First-principles data

uncovered (0001) face of ruthenium, surface Ru atom (bonded to 9 Ru, and to W of the adsorbate; 0.1 Å below the adsorbate-free surface's top heavy atom) beside intact adsorbed WF6, surface concentration Γ = 0.99 nm⁻²; PBEsol ΔSCF on r²SCAN+rVV10 geometries (remark: its lab check passed, but had no case like this); Ru 3d5/2 XPS peak position on a Fermi-referenced binding-energy scale calibrated with one measured line 279.55 eV; Ru 3d5/2 relative binding energy (substrate line set to zero) -0.44 eV
clean RuAl(110), surface Ru atom (bonded to H, 6 Al and 4 Ru, and to Si of the adsorbate; 0.1 Å above the adsorbate-free surface's top heavy atom; one of 2 alike) beside reacted SiH3(NMe2) (split into C2H7NSi (on Al and Ru) and 2 × H (on Ru)), surface concentration Γ = 1.00 nm⁻²; PBEsol ΔSCF on r²SCAN+rVV10 geometries (remark: its lab check passed, but had no case like this; its calibration, in a metal, may not carry over; other products may be lower); Ru 3d5/2 XPS peak position on a Fermi-referenced binding-energy scale calibrated with one measured line 278.92 eV